## single Al adatom on bare rutile TiO2(110)
r2SCAN+rVV10 results
remark: this method missed its lab check on metal adatoms; the program warned about an electronic state; may depend on the cell and k-mesh; depends on the slab's thickness; one such structure, met by chance
free-atom-referenced adsorption energy once the atom has entered or restructured the surface: -5.318 eV